DFT results

| Formula | Space group | Functional | Incompressibility [GPa] |
|---|---|---|---|
| Au4In7Sb | P-43m | PET-OMAD-S (machine-learned potential) | 70 |
| Mg3Ni2Cu | Cmmm | PET-OMat-S (machine-learned potential) | 84 |